compound, system, method, remark, result
"ReSi on a Si(100) substrate, with interfacial Au", -, r2SCAN meta-GGA, -, interfacial energy γ 1.46 J/m²
film of AgMg(110) on Ta2C(01−11), -, r2SCAN+rVV10, -, work of separation 2.33 J/m²; work of adhesion (lesser of the work of separation and twice the metal surface energy) 2.18 J/m²; Young contact angle θY 0 °; interface spacing 2.26 Å
Cd(0001) (P63/mmc)/CaGe2O5(10-1) (P-1) stack, -, r2SCAN+rVV10, this method failed a lab check: work of separation, work of separation 0.95 J/m²
"P-4m2 AlGaAs2(100) [zincblende (110)] on P-4m2 Ga2AsP(112) [zincblende (110)], fit 4", -, r2SCAN+rVV10, not checked against measurements, valence band discontinuity ΔEv (positive if higher in the film) -0.04 eV; conduction band discontinuity ΔEc (positive if higher in the film) -0.06 eV
As-terminated ErAs(001)/GaAs(001) heterointerface with In substituted for Ga, 1.56×10¹⁴ cm⁻², r2SCAN meta-GGA, an idealized interface; this method failed its lab check on Si and Ge, "energy change on moving the impurity from the main interface site to the Ga site in the bulk of GaAs 0.21 eV; energy change on moving the dopant from the main interface site to the Ga site in the sixth atomic layer on the GaAs side 0.20 eV; energy on the Ga site in the fourth atomic layer of GaAs relative to the main interface site 0.00 eV; ΔE (substituting for Ga in GaAs atomic layer 2, relative to the main interface site) 0.09 eV"
NaTmS2(0001) (R-3m) covered by Na2HgO2(001) (I4/mmm), -, r2SCAN+rVV10 with HSE06 band edges, 4f levels left out, valence band discontinuity ΔEv (positive if higher in the film) -0.45 eV; conduction band discontinuity ΔEc (positive if higher in the film) -0.83 eV
Nb3Ti in contact with HfO2, -, r2SCAN with HSE06 band edges, a learned potential made the glass; doubtful, p-type SBH 4.103 eV
Er on a 6H-SiC(0001) substrate, -, r2SCAN meta-GGA, -, interfacial energy γ 0.90 J/m²